First-principles data

A phosphorus-for-sulfur substitution (next to 1 Zn) in rhombohedral Zn2In2S5 in R3m (substituted fraction x = 1/20) was studied in r2SCAN+D3(BJ) (remark: doubtful: the moment doesn't fit the electron count, so bands are partly filled on this k-mesh), where its M_tot per cell equals 0.556 μB and its maximum spin magnetic moment on a single atom equals 0.150 μB.
Within DFT-LDA, an oxygen-for-nitrogen substitution in tetragonal Y2ScAlN4 in I-4 (O doping level: 25%) (remark: doubtful) is found to have a M_tot per cell of 0.000 μB and a maximum spin magnetic moment on a single atom of 0.000 μB.
Within DFT (PBEsol), an yttrium-for-barium substitution (site 1 of 2) in monoclinic Ba2ZnO3 in C2/c (substituted fraction x = 1/8) (remark: doubtful: the moment doesn't fit the electron count, so bands are partly filled on this k-mesh) is found to have a M_tot per cell of 0.625 μB and a maximum spin magnetic moment on a single atom of 0.035 μB.
Within DFT (PBEsol), a neutral vacancy on the antimony sublattice (site 4 of 5) in rhombohedral In2Al6As3Sb5 in R3m (supercell of 48 atoms) (remark: doubtful) is found to have a M_tot per cell of 0.272 μB and a maximum spin magnetic moment on a single atom of 0.018 μB.
Sr substituting for Rb in Cs2RbK2CuSb2 in R-3m (1 in 4) was studied in r2SCAN meta-GGA, where its M_tot per cell equals 0.998 μB and its maximum spin magnetic moment on a single atom equals 0.065 μB.
A phosphorus-for-zinc substitution in monoclinic ZnN6 in C2 (P doping level: 12.5%) was studied in r2SCAN meta-GGA, where its M_tot per cell equals 1 μB and its maximum spin magnetic moment on a single atom equals 0.206 μB.
Within DFT (PBEsol), a silver-for-mercury substitution (next to 2 Se and 2 Te) in monoclinic CdHg2SeTe2 in C2 (substituted fraction x = 1/10) (remark: doubtful) is found to have a M_tot per cell of 0.258 μB and a maximum spin magnetic moment on a single atom of 0.021 μB.
Within r2SCAN+D3(BJ)-ATM, a neutral vacancy on the cadmium sublattice (site 1 of 6) in trigonal Cd3ZnS4 in P3m1 (supercell of 48 atoms) (remark: doubtful: the moment doesn't fit the electron count, so bands are partly filled on this k-mesh) is found to have a M_tot per cell of 0.705 μB and a maximum spin magnetic moment on a single atom of 0.142 μB.
A neutral aluminum-on-cerium antisite defect in tetragonal CePdAl3 (supercell of 25 atoms) was studied in DFT (PBEsol) (remark: doubtful), where its M_tot per cell equals 1.072 μB.
A bismuth-for-tin substitution in rhombohedral ZnIn2SnO6 in R3 (substituted fraction x = 1/7) was studied in r2SCAN+rVV10 (remark: doubtful: the moment doesn't fit the electron count, so bands are partly filled on this k-mesh), where its M_tot per cell equals 0.750 μB and its maximum spin magnetic moment on a single atom equals 0.123 μB.
Within DFT-LDA, Sb substituting for Hg in Mg2HgS3 in Fdd2 (1 in 4) is found to have a M_tot per cell of 1 μB and a maximum spin magnetic moment on a single atom of 0.259 μB.
A neutral gallium-on-phosphorus antisite defect (site 1 of 3) in orthorhombic In3Ga2P5 in Imm2 (supercell of 30 atoms) was studied in r2SCAN+D3(BJ)-ATM (remark: doubtful), where its M_tot per cell equals 0.346 μB and its maximum spin magnetic moment on a single atom equals 0.053 μB.